Simulation summary

1. m-ZrO2, Al_Zr–F_i pair, charge -1, spin 1/2, about C1 symmetry, nucleus: Zr with 7 O at 2.09 to 2.29 Å and 1 F at 2.15 Å, 2.21 Å from the atom with the most spin: r2SCAN on HSE06 geometries (remark: this charge is never the stable one) ⁹¹Zr quadrupole coupling constant CQ -26.6 MHz, spin-up minus spin-down electron count in the atom's Voronoi cell -0.013 electrons